Calculated properties

| crystal | symmetry | system | theory | remark | substitutional energy [eV] |
|---|---|---|---|---|---|
| InSeO3F | P21/m | As substituting for O (2-fold site), 1 in 12 | PBEsol | - | 4.60 |
| KNaCdSnS4 | I-4 | Au substituting for Cd, 1 in 4 | LDA | doubtful: it includes the strain energy of another functional's geometry | 1.58 |
| fluorite-type CoSi2 | Fm-3m | Ir substituting for Co, 1 in 8 | r2SCAN+rVV10 | - | -0.09 |
| Ca3La3Sn4 | Amm2, orthorhombic | Zr replacing La (site 1 of 2), substitution level 1/9 | r2SCAN | - | 1.64 |
| BaAg3Sn | I4mm | Zn substituting for Ag (5-fold site), 1 in 15 | HSE06 | doubtful: it includes the strain energy of another functional's geometry | -0.22 |
| CMo3N3Ta | P3m1, trigonal | Cl replacing C, substitution level 1/4 | revTPSS | doubtful: it includes the strain energy of another functional's geometry | 3.78 |
| As3Cd4K | R-3m, rhombohedral | S replacing As (8-fold site), substitution level 1/12 | PET-OMat-S (machine-learned potential) | - | -0.50 |
| Au3Yb7 | P63mc, hexagonal | La replacing Yb (site 1 of 3), substitution level 1/28 | MACE-MPA-0 (machine-learned potential) | - | 0.28 |
| GeSe6Ti | P-1, triclinic | vanadium replacing Ti, substitution level 1/4 | rVV10 | - | 1.44 |
| CdHgTe2 | P3m1, trigonal | Sb replacing Hg, substitution level 1/9 | LDA | doubtful | 1.60 |
| AlCoTi2 | Cm, monoclinic | vanadium replacing Ti (3-fold site), substitution level 1/18 | r2SCAN | doubtful: it includes the strain energy of another functional's geometry | 0.19 |
| NiAs-type MgTe | P63/mmc | Sr substituting for Mg, 1 in 24 | PBEsol | - | -1.17 |
| fergusonite yttrium niobate | - | Si replacing Nb, substitution level 1/4 | AM05 | doubtful: it includes the strain energy of another functional's geometry | 3.06 |
| Ca2Ag | I4/mmm | Mg substituting for Ag, 1 in 9 | PBEsol | - | 0.61 |
| cubic copper nitride | - | Sc replacing Cu, substitution level 1/24 | LDA | doubtful: it includes the strain energy of another functional's geometry | -1.15 |
| Cu6NiRh | P4/mmm, tetragonal | Li replacing Cu (next to 8 Cu and 4 Rh), substitution level 1/24 | PET-OMat-S (machine-learned potential) | - | -0.39 |